First-principles data

When FeCo5Ni6 in Immm is calculated with EAM (force field), the elastic Debye temperature is 424.1 K. We ran DFT-PBEsol on Zn3PbS4 in Pm-3m and found that its elastic Debye temperature is 332.6 K. When Sc2SbS in R-3m is calculated with DFT-PBEsol, the elastic Debye temperature is 387.4 K. When ScTiVIr2 in I-4m2 is calculated with DFT-PBEsol (remark: doubtful: it relaxed to a cell whose proportions differ from the given one's by over 8%), the elastic Debye temperature is 266.0 K. We ran PET-OMat-S+D3(BJ) (machine-learned potential) on MgHg2STeSe in P1 and found that its elastic Debye temperature is 156.9 K. When ordered W1.5Mo1.5Al in Pmm2 is calculated with DFT-HSE06, the elastic Debye temperature is 463.8 K. When V5Cu in Cmmm is calculated with DFT-PBEsol, the elastic Debye temperature is 410.1 K. We ran DFT-PBEsol on ScZrZn2 in Cmcm and found that its elastic Debye temperature is 338.3 K. When BaSr5N3H3 in P31m is calculated with DFT-HSE06, the elastic Debye temperature is 274.6 K. We ran DFT-PBEsol on PdPtSe4 in P21/c and found that its elastic Debye temperature is 228.2 K. We ran DFT-PBEsol on Cd2Zn2Se3Te in R3m and found that its elastic Debye temperature is 208.9 K. We ran DFT-PBEsol on Pd3Te4 in C2/m and found that its elastic Debye temperature is 206.6 K. We ran DFT-PBEsol on FeCo5Ga6 in Immm and found that its elastic Debye temperature is 484.8 K. We ran DFT-PBEsol on Al2AsSb in R-3m and found that its elastic Debye temperature is 303.4 K. We ran DFT-HSE06 on Ba2As5P in Cm and found that its elastic Debye temperature is 227.1 K. We ran MACE-MPA-0 (machine-learned potential) on RbZnAuTe2 in Cmme and found that its elastic Debye temperature is 82.97 K.